With RPBE//rev-vdW-DF2, we obtain for the reaction 1/2 [RuCl4]2(g) → Ru(s) + 2 Cl2(g) (remark: this method missed its lab check, putting depositions too far uphill) a ΔE_el for the reaction of 2.02 eV, a Gibbs free energy change at 200 °C for gaseous reactants and products each at 1 bar of 1.08 eV, a Gibbs free energy change at 300 °C for gaseous reactants and products each at 1 bar of 0.90 eV and a Gibbs free energy change at 400 °C for gaseous reactants and products each at 1 bar of 0.72 eV. With LAK on r2SCAN geometries, we obtain for a Zn atom (neighbours O at 1.98, 2.00, 2.11, 2.14 and 2.24 Å; nearest metal Ga at 2.85 Å; 2.56 Å from the defect) at interstitial H (charge +1; as a hydroxyl; nearest metals Ga at 2.4 Å, In at 2.5 Å, Zn at 2.6 Å, In at 2.6 Å and Zn at 3.0 Å) in amorphous In-Ga-Zn-O (In:Ga:Zn = 2:1:1) (remark: such values missed their lab check; a learned potential made the glass) a ⁶⁷Zn quadrupole coupling constant (C_Q) of -9.2 MHz and a quadrupolar asymmetry of 0.64. Calculations on the reaction HONO(g) + e⁻ → NO⁺(g) + OH⁻(g) + e⁻ (parent molecule: nitrous acid) with r2SCAN-D4//ωB97X-D3(BJ) (remark: not checked against measurements) yield a thermochemical onset at 0 K of 10.11 eV. Calculations on the gas-phase dissociation Te(OH)(OiPr) → Te(OH) + OiPr with r2SCAN-D4//ωB97X-D3(BJ) (remark: not checked against measurements) yield a bond dissociation energy (BDE) at 0 K of 2.29 eV. Calculations on the cleavage of adsorbed N₂H₄ into 2 surface-bound NH₂ fragments on the (111) surface of rhodium already carrying 1.3 acetylacetonate groups per square nanometer (1.57 nm² cell, acac: acetylacetonate) with harmonic transition-state theory on r2SCAN+rVV10//rev-vdW-DF2 (remark: the same calculation in rev-vdW-DF2 missed its lab check on clean surfaces' barriers; any barrier to entering the layer is left out; the slab's lower magnetic state isn't used) yield a log10 of the reactive sticking coefficient at 300 °C, neglecting site blocking by the layer of 0.0. With transition-state theory on r2SCAN+rVV10, we obtain for the reaction MoF5* + H2 → MoHF4* + HF on AlN(0001) with 0.75 ML NH₂ and 0.25 ML NH₃ on the surface Al atoms, after the reaction N-H* + MoF₆ → N-MoF₅* + HF (lateral cell area 1.00 nm², under 10 Pa of gas) (remark: not checked against measurements; a lower path may exist; the polar slab has an unscreened field; the precursor's own reaction is doubtful; the reference surface relaxed to a lower form) an activation energy of the reaction from the adsorbed state, from the local Arrhenius slope at 250 °C of 1.22 eV, a log10 of the first-order pre-exponential factor for reaction of the adsorbed species in s⁻¹ at 250 °C of 9.6, a common logarithm of the forward reaction rate coefficient (per second, from the adsorbed state) at 250 °C of -2.1 and a log10 of the reactive sticking coefficient at 250 °C of -15.2. Calculations on the perovskite polymorph of GdAlO₃ (Pnma phase, no external stress, a ≤ b ≤ c in pseudocubic notation) with LDA (remark: not checked against measurements) yield a mean metal–anion–metal bridging angle between octahedra of 154.5 degrees and a maximum angular distortion of the unit cell from 90° of 1.0 degrees. With rev-vdW-DF2, we obtain for the Si(CH₃)₂* fragmentation step giving SiCH₃* + CH₃* on an W(110) slab (remark: not checked against measurements) a reaction energy at infinite separation of the adsorbed species of -1.01 eV.